DFT results

When ScSbO4 (space group Cmmm) (+1.6% uniaxial strain along [010], other dimensions held) is calculated with r2SCAN meta-GGA, the energy difference ΔE with respect to the unstrained lattice is 2.629 meV/atom and the uniaxial stress (tension positive) is 4.780 GPa.
We ran DFT (PBEsol) on Ga7P3As2Sb2 (space group R3m) (+2.4% shear strain between [11-20] and [0001]) and found that its energy difference ΔE with respect to the unstrained lattice is 1.496 meV/atom and its shear component of the stress tensor is 0.864 GPa.